Computed values

r2SCAN gives CaCu5-type YCu<sub>5</sub> [P6/mmm, #191] a ρ × λ parallel to the c axis of 6.178 10⁻¹⁶ Ω m².
PBEsol predicts that Na<sub>2</sub>F [P-3m1, #164] (remark: doubtful) has a ρ × λ parallel to the c axis of 416.5 10⁻¹⁶ Ω m².
PBEsol gives OsO2 [P42/mnm] a ρ × λ parallel to the c axis of 16.02 10⁻¹⁶ Ω m².
PBEsol gives NbSiAs [P4/nmm, #129] (at p = 2 GPa) a ρ × λ parallel to the c axis of 51.87 10⁻¹⁶ Ω m².
r2SCAN gives fcc silver ((001) plane strained biaxially by +1.5%, remaining dimensions unchanged) a ρ × λ parallel to the c axis of 8.647 10⁻¹⁶ Ω m², a strain-induced change in total energy of 4.471 meV atom⁻¹ and an average in-plane normal stress (+ tensile, − compressive) of 2.708 GPa.
PBEsol gives alpha-tantalum hemicarbide (at p = 9 GPa) a ρ × λ parallel to the c axis of 19.73 10⁻¹⁶ Ω m².
RPBE predicts that AlB2-type zirconium diboride (at p = 2.5 GPa) has a ρ × λ parallel to the c axis of 23.87 10⁻¹⁶ Ω m².
r2SCAN predicts that VNbC [I-4m2, #119] (fixed VMoC cell) (remark: doubtful) has a ρ × λ parallel to the c axis of 23.35 10⁻¹⁶ Ω m².